Calculated properties

r²SCAN+rVV10 predicts that the reaction O-H* + HfCl4 → O-HfCl3* + HCl at a full inhibitor layer of pivalic acid (bound by tBuCOOH + OH* → C5H9O2* + H2O; 2.8 per nm²) on a-SiO₂ with a surface OH coverage of 4.1 per nm² (1.45 nm² surface unit cell) (remark: one patch of a glass that a learned potential made; the slab has a lower form) has a reacting H-Cl distance at the transition state of 1.38 Å, a reacting Hf-O distance at the transition state of 2.09 Å, a reacting O-H distance at the transition state of 1.51 Å and a reacting Hf-Cl distance at the transition state of 2.72 Å.